Calculations on the Ni<sub>Y</sub> defect in bixbyite yttrium(III) oxide (on the Y site with 6 O neighbours at a mean 2.28 Å, net spin 1 μB at charge -2 and 0 μB at charge -3, in a metastable form at charge -3) with r2SCAN meta-GGA (remark: it has rearranged away from the named sites; a lower electronic state was found; such barriers missed their lab check, and real ones can be far lower) yield a classical electron trapping barrier from configuration-coordinate potential energy curves, defect charge -2 before capture of 0.34 eV and a Marcus barrier for conduction-band electron capture by the -2 charge state of 0.27 eV.
With r²SCAN+rVV10, we obtain for OH-terminated MgO(111) (initial bridging hydroxyl density 13.1 nm⁻²) with 6.6 OH/nm² exchanged for F (0.92 nm² cell) a no. of broken back bonds (whole cell) of 0.
With ωB97M-V//ωB97X-D3(BJ), we obtain for the gas-phase dissociative ionization e⁻ + Sn(Me-amd)2 → Sn(Me-amd)⁺ + Me-amd + 2 e⁻ (Me-amd: N,N'-dimethylacetamidinato) (remark: not checked against measurements) a thermochemical threshold at 0 K of 8.73 eV.
Calculations on an ordered alloy with Au substituting for 1 of 16 W atoms in wolfram (W) (space group Im-3m, cubic) (neutral W15Au cell of symmetry Pm-3m, in tension along [100], other stresses relaxed) with r2SCAN meta-GGA yield a true axial stress σ<sub>t</sub> under 15% tensile strain of 22.5 GPa, a true axial stress σ<sub>t</sub> under 16.3% tensile strain of 22.7 GPa, a true axial stress σ<sub>t</sub> under 17.5% tensile strain of 22.6 GPa, a true axial stress σ<sub>t</sub> under 18.1% tensile strain of 21.9 GPa, a true axial stress σ<sub>t</sub> under 18.8% tensile strain of 20.6 GPa and a true axial stress σ<sub>t</sub> under 20% tensile strain of 17.7 GPa.
With B3LYP-D4/C-PCM, we obtain for the aqueous cleavage of the Zr-O bond of ZrF3-OSi(OH)3 (a cluster model of a silicate of Zr) by F⁻ (3 further explicit waters, etchant at 1 mol/L, a path on which the metal first binds the new group) (remark: this method missed its lab check; rough, as its top isn't a saddle; the metal has fewer neighbors than in many solids, so may react far more easily than its film; the metal may hold too few waters; ωB97M-V's barriers on metals are below measured ones; forms with a further bridge, which can be much lower, were left out) a ΔG(lower → upper point) at T = 25 °C using the barrier-determining pair from ωB97M-V of 54.1 kJ mol⁻¹.
Calculations on the (Nb<sub>Hf</sub> + Si<sub>Hf</sub>) complex in monoclinic hafnium dioxide (space group P2<sub>1</sub>/c, monoclinic) (net spin 2 μB at charge -1 and 1 μB at charge -2, in a metastable form at charge -2) with DD-r²SCAN (remark: such values missed their lab check) yield a ΔE<sub>rel</sub> at q = -1, initial geometry q = -2 of 0.97 eV, a Huang–Rhys S of the final charge state -1 after a vertical transition at the geometry of charge state -2 of 26, an effective vibrational quantum ħΩ at charge -1 along the generalized coordinate Q between charge states -1 and -2 of 30 meV and an effective vibrational quantum ħΩ at charge -2 along the generalized coordinate Q between charge states -1 and -2 of 27 meV.
With r2SCAN meta-GGA, we obtain for a Si vacancy with added H near the interface of SiO2 on Si0.75Ge0.25(001) strained to Si (0.9 Å into the Si0.75Ge0.25 from interface 1) (remark: one site in one model; the defect moves or rebonds away from this site; includes a wider rearrangement of the stack; the passivant doesn't stay bonded at the defect; not checked against measurements) a dissociation energy for release of a free H atom, defect charge q = 0 in both initial and final states of 2.99 eV, a dissociation energy for release of a free H atom, defect charge q = -1 in both initial and final states of 2.98 eV, a binding energy (BE) relative to gas-phase atomic H (E<sub>F</sub> − E<sub>VBM</sub> = 0 in Si<sub>0.75</sub>Ge<sub>0.25</sub>, positive means bound) of 2.99 eV, an energy gain on capture of a neutral H atom from vacuum (Fermi level at the centre of the Si<sub>0.75</sub>Ge<sub>0.25</sub> gap, positive if exothermic) of 2.99 eV and a H binding energy relative to the gas-phase atom (positive when bound, electron chemical potential at the Si<sub>0.75</sub>Ge<sub>0.25</sub> CBM) of 2.98 eV.
With HISS, we obtain for interstitial O near the interface of amorphous Al2O3 on amorphous SiO2 (0.9 Å into the amorphous Al2O3 from interface 2, bonded to 4 Al at charge +2, bonded to 4 Al at charge -2, Fermi level at the VBM of amorphous Al2O3, against O2 molecules) (remark: one site in one model; the defect moves or rebonds away from this site; not converged with the cell's size; not checked against measurements) a ΔE<sub>f</sub>, charge state +1 of 0.41 eV.
Calculations on a C atom (bonded to H, 2 C and Mg; one of 3 alike) of intact adsorbed MgCp2 on clean (-111) face of ZrO<sub>2</sub> in the monoclinic phase (coverage 0.75 per nm²) with r²SCAN on r²SCAN+rVV10 geometries (remark: partly dissociated, with a bond stretched by over 18%) yield a Bader charge on C in the ground state of -0.26 e, a Bader charge on core-ionised C, counting the hole's positive charge of -1.32 e, a Bader electrons gained by the adsorbate upon core-hole creation (overestimates the charge transfer) of 0.19 and a max–min spread in initial-state C 1s chemical shifts among like atoms of 0.06 eV.
Calculations on the reaction SiF4* → SiF3* + F* on Si-terminated Mo3Si(110) precovered with 14.8 F per nm² (1.35 nm² cell) with harmonic transition-state theory on RPBE//rev-vdW-DF2 (remark: the layer has a lower arrangement that the search missed; the barrier may be too high, as the path starts above the reactants' lowest state; the surface itself rearranges; counts from the reactant's rearranged layer; the top may be too high, as its layer is in a higher form than the reactant's; may include a further rebuilding of the surface) yield a log10 of the reactive sticking probability at 300 °C, assuming no blocking by the layer of -36.4.
Calculations on IrSi (space group Pnma) (MnP-type structure, axes b < a < c, in tension along [001], other stresses relaxed) with r2SCAN meta-GGA yield a lateral strain ε<sub>lat</sub> normal to the plane containing the load axis and [100] at 15% longitudinal tensile strain of -8.9 %, a lateral strain ε<sub>lat</sub> normal to the plane containing the load axis and [100] at 17.5% longitudinal tensile strain of -9.9 %, a lateral strain ε<sub>lat</sub> normal to the plane containing the load axis and [100] at 18.8% longitudinal tensile strain of -10.4 % and a lateral strain ε<sub>lat</sub> normal to the plane containing the load axis and [100] at 20% longitudinal tensile strain of -11.0 %.
Calculations on an In atom (bonded to 5 O; 3.54 Å from the defect) (the higher in shift of 2 such) at an O vacancy (charge 0; the missing O was bonded to 3 In and 1 Ga; nearest metals Ga at 1.7 Å, In at 1.9 Å, In at 2.4 Å, In at 2.9 Å and In at 3.5 Å) in amorphous indium gallium zinc oxide with an atomic ratio of In:Ga:Zn = 10:1:1 with r2SCAN meta-GGA (remark: not checked against measurements; a learned potential made the glass; with the core hole its sign may differ) yield an initial-state In 1s binding energy relative to the average for indium in the defect-free film of 0.38 eV and a defect-induced initial-state shift in the In 1s binding energy of the same atom of -0.01 eV.
With HSE06 on r²SCAN geometries, we obtain for a Ga atom (bonded to 4 O; 3.98 Å from the defect) at interstitial H (charge +1; as a hydroxyl; nearest metals Zn at 2.4 Å, Ga at 2.4 Å, Zn at 2.4 Å, Ga at 2.6 Å and Zn at 3.0 Å) in amorphous gallium-zinc oxide (1:1 Ga:Zn) (remark: such values missed their lab check; a learned potential made the glass) a ⁷¹Ga quadrupole coupling C_Q (eQV_zz/h) of -19.4 MHz.
Calculations on one impact of a neutral 5 eV Cl atom on bare Ru(0001) (incident along the normal, aimed at a point 0.1 Å from the highest Ru atom, on a line that passes 0.10 Å from Ru at the top and 1.48 Å from Ru 2.0 Å below the top, slab at 0 K) with r²SCAN molecular dynamics (remark: not checked against measurements; one trajectory, not a mean) yield a relaxed vertical depth of the Cl left in or on the host, below its highest atom, negative above of -2.0 angstrom and a count of broken slab bonds among the remaining atoms after relaxation of 0.00.
With RPBE//rev-vdW-DF2, we obtain for the reaction 1/2 [RhCl(CO)2]2(g) + 1/2 [AlCl3]2(g) + 2 H2(g) → RhAl(s) + 2 CO(g) + 4 HCl(g) (remark: this method missed its lab check, putting depositions too far uphill) a Gibbs free energy of reaction at 300 °C and 1 bar partial pressure of each gas of 0.34 eV and a Gibbs free energy of reaction at 400 °C and 1 bar partial pressure of each gas of -0.08 eV.
Calculations on polar orthorhombic HfO<sub>2</sub> (No. 29) with La on 12.5% of cation sites, filling adjacent cation planes perpendicular to the b axis one after another, and compensating vacancies on 3.12% of O sites (stress-free, Hf28La4O62 cell, uniform polarization reversal with oxygen crossing the cation planes, through Pbcm) with HSE06 on r²SCAN+rVV10 geometries (remark: not checked against measurements; includes an atom's hop to another site) yield a barrier height for polarization switching of 157.2 meV per formula unit.
With r²SCAN+rVV10, we obtain for the removal of one surface atom as IrCl3(g) on Cl-adsorbed Ir(100) (θ = 10.2 Cl/nm², initially adsorbate-free surface) (1.18 nm² cell) (remark: not checked against measurements; an upper bound) a minimum removal energy over the sites sampled, any ligands coming from the surface of 4.57 eV.
With DD-r²SCAN, we obtain for the Mn<sub>Si</sub> defect in 3C-carborundum (net spin 4 μB at charge -1 and 5 μB at charge -2) (remark: the carrier changes its orbital on the way; such barriers missed their lab check, and real ones can be far lower) a classical electron trapping barrier from configuration-coordinate potential energy curves, defect charge -1 before capture of 0.00 eV and a Marcus barrier for conduction-band electron capture by the -1 charge state of 0.00 eV.
With r²SCAN ΔSCF on r²SCAN+rVV10 geometries, we obtain for a surface In atom (bonded to 5 O, and to Cl of the adsorbate; 0.9 Å below the adsorbate-free surface's top heavy atom; one of 2 alike) beside reacted BCl3 (split into BCl2 (on O) and Cl (on In)) on (111)-oriented bixbyite In<sub>2</sub>O<sub>3</sub> with a bare surface (coverage 0.56 per nm²) (remark: its lab check passed, but had no case like this; its calibration, in a metal, may not carry over; other products may be lower) an In 3d5/2 core-level binding energy (CLBE, from the surface's pre-adsorption vacuum level, aligned to one measured peak) of 449.66 eV.
Calculations on the Ga recoil in ordered In<sub>0.5</sub>Ga<sub>0.5</sub>As (CuAu-ordered zinc blende structure, bonded to 4 As, 144-atom cell at 0 K, kicked along [-0.41 -1 -0.02], 41° from pointing at a bonded neighbour, on a line that passes 1.3 Å from the As atom 4.7 Å ahead, one trajectory after a recoil of 24.8 eV) with RPBE on r²SCAN geometries (remark: not checked against measurements) yield a maximum potential energy along the trajectory relative to the perfect crystal of 17.15 eV.
With PBEsol ΔSCF on r²SCAN+rVV10 geometries, we obtain for an O atom (bonded to 2 H, and to Al of the surface; donating 2 H bonds to F) of intact adsorbed H2O on AlN(0001), with three F for every four top Al atoms (coverage 1.00 per nm²) (remark: not checked against measurements; the slab has an unscreened polarization field; a bond of the surface opens) an O 1s binding energy shift relative to O bonded to 2 H in gas-phase H<sub>2</sub>O of 0.49 eV.
With harmonic transition-state theory on r²SCAN+rVV10//rev-vdW-DF2, we obtain for the reaction SiH3N(CH3)2* → SiH2N(CH3)2* + H* on Si-terminated tetragonal MoSi2(112) precovered with 14.5 F per nm² (1.24 nm² cell) (remark: the same calculation in rev-vdW-DF2 missed its lab check on clean surfaces' barriers; the layer has a lower arrangement that the search missed; the barrier may be too high, as the path starts above the reactants' lowest state; the surface itself rearranges; the layer rearranges into a higher form than its reference, and a lower one may exist; may include a further rebuilding of the surface; may be too fast, as any rise to the separated fragments isn't counted) a log10 of the reactive sticking probability at 300 °C, assuming no blocking by the layer of -7.8.
Calculations on the etch step (*O)2SiF2 + H(g) → (*O)SiHF2 + *O• (H• breaking the Si-O back bond, from the Si side; once the site has reacted with 1 HF) on a-SiO<sub>2</sub> surface with OH coverage of 4.1 nm⁻² (at a site with one Si that starts bonded to F at 1.57, F at 1.58, O at 1.60 and O at 1.61 Å, whose 1.61 Å bond breaks, 1.45 nm² cell) with rev-vdW-DF2//r²SCAN+rVV10 (remark: not checked against measurements; its electronic state is in doubt; one patch of a glass that a learned potential made; one site of one small amorphous model; other bonds change too; the surface is metastable, as it has a lower form) yield a ΔE (separated reactants → product) of 1.62 eV.
With rev-vdW-DF2, we obtain for the reaction HMe-amd* → Me-amd* + H* on Co/Si-terminated CoSi2(110) (HMe-amd: N,N'-dimethylacetamidine, Me-amd: N,N'-dimethylacetamidinate) (remark: not checked against measurements) a reaction energy relative to isolated adsorbed species, without coadsorbate interactions of -0.25 eV.
With r²SCAN on HSE06 geometries, we obtain for Be on Ga's site next to a vacancy of O in beta-Ga2O3 (space group C2/m) (charge 0, spin 1/2, on the Ga site with 4 O at a mean 1.84 Å and the O site with 3 Ga at a mean 1.91 Å, about Cs symmetry, nucleus: Ga with 4 O at 1.83 to 1.86 Å, 3.31 Å from the atom with the most spin, mean of 2 alike) (remark: this charge is never the stable one; the isotropic part lacks core polarization; in a test radical the isotropic part was over 25% off the all-electron value) a gallium-69 contact hyperfine constant of 89.4 MHz and a Ga-69 dipolar hyperfine constant A<sub>dip</sub> (A∥ = A<sub>iso</sub> + 2A_dip) of 1.66 MHz.
Calculations on the pre-reactive complex for the protonolysis reaction Al(OH)<sub>2</sub>F + H<sub>2</sub>O → Al(OH)<sub>3</sub> + HF in the gas phase (singlet) with r²SCAN-D4//ωB97X-D3(BJ) (remark: not checked against measurements) yield an enthalpy relative to the separated reactants at 298 K of -102.8 kJ mol⁻¹.
With r2SCAN meta-GGA, we obtain for silver at the coincidence interface of iridium (111) with silicon-terminated 3C-SiC(111) (one solute atom per 0.77 nm², matched at 4:3 surface cells, rotated by 30°, SiC strained by 1.9% and 1.9%) (remark: not checked against measurements; an idealized interface, with no sites tried inside the SiC) a solute segregation energy to the lowest-energy site from a substitutional site in bulk Ir (negative if bound) of -0.81 eV.
With r²SCAN+rVV10//rev-vdW-DF2, we obtain for dissociation of adsorbed CH<sub>3</sub>OH into adsorbed CH<sub>3</sub> and OH on Rh(111) with 1.9 ethylcyclopentadienyl (EtCp) per nm² already adsorbed (1.57 nm² cell) (remark: the same calculation in rev-vdW-DF2 missed its lab check on clean surfaces' barriers; the slab's lower magnetic state isn't used; it binds differently on the clean surface; the clean surface's cell may differ in width) a transition-state energy relative to that on the clean surface, both referenced to the gas phase of 0.35 eV.
With ωB97X-D3(BJ), we obtain for the transition state of the gas-phase ligand exchange MoO2(acac)2 + SiH2Cl2 → MoO2(acac)Cl + SiH2ClOC(CH3)(CHC(CH3)(O)) (singlet path; acac: acetylacetonate) a bond-breaking Mo···O distance of 1.96 angstrom, a Mayer bond index of the breaking Mo···O bond of 0.59, a bond-breaking Si···Cl distance of 2.22 angstrom, a Mayer bond index of the breaking Si···Cl bond of 0.82, a r_Mo–Cl (forming bond) of 2.82 angstrom and a Mayer bond order (MBO) of the Mo–Cl bond being formed of 0.40.
Calculations on a gain peak (mostly the O-H stretch of hydrogen-bonded OH bonded to Hf and Zn) in the infrared difference spectrum (after less before, reacting groups only, field normal to the surface, 20 cm-1 line width) of the step O-H* + HfCl4 → O-HfCl3* + HCl on hydroxylated wz-ZnO(0001) with 5.6 OH per nm² in bridging positions (1.1 nm² cell) with r²SCAN+rVV10 (remark: such values missed their lab check in r2SCAN+rVV10; the slab has an unscreened polarization field; the product may have lower forms) yield a harmonic frequency of 1991 cm⁻¹.
With PBE0-D3(BJ)/SMD//B3LYP-D4, we obtain for Si–Si bond cleavage in the SiGe cluster model SiF<sub>3</sub>-Si(GeH<sub>3</sub>)<sub>3</sub> by OH⁻ in aqueous solution (3 further explicit waters, etchant at 1 mol/L, an alternative to the lowest path found, associative path) (remark: this method missed its lab check) a Gibbs energy of activation at 25 °C taken as the largest increase from the reactants or any preceding minimum of 45.7 kJ mol⁻¹.
Calculations on the Al<sub>Zn</sub> defect in zinc-blende ZnSe (charge +1, no free-carrier scattering, 1e20 defects/cm³) with r²SCAN + T-matrix and Boltzmann transport (remark: this method missed its lab check on dopants that give free carriers; the defect's scattering is probably a little low) yield a κ<sub>lat</sub> at room temperature with the defect modeled as a pure force-constant perturbation of 16.8 W/(m·K).